monoclinic cesium rubidium phosphide (CsRb₄P₄) (C2/m, monoclinic) by HSE -> computed band gap 0.51 eV